* reaction Rh(MeCp)* → Rh(cyclo[C(CH2)CHCHCHCH])* + H* on Rh(211) precovered with 5.6 O per nm², supercell area of 1.07 nm²: optB88-vdW//rev-vdW-DF2 (remark: the same calculation in rev-vdW-DF2 missed its lab check on clean surfaces' barriers; the search may have missed a lower arrangement of the layer) energy barrier for the surface reaction from the adsorbed initial state 0.92 eV, reverse activation energy relative to the separately adsorbed products 0.94 eV
* reaction Ru(cod)(CO)3* → Ru(cod)(CO)2* + CO* on Ru(0001) precovered with 7.5 CO per nm², 1.59 nm² cell, cod: 1,5-cyclooctadiene: optB88-vdW//rev-vdW-DF2 (remark: the same calculation in rev-vdW-DF2 missed its lab check on clean surfaces' barriers; a ligand is bound by another atom than usual; the top lies below the separated reactants or products) energy barrier for the surface reaction from the adsorbed initial state -0.01 eV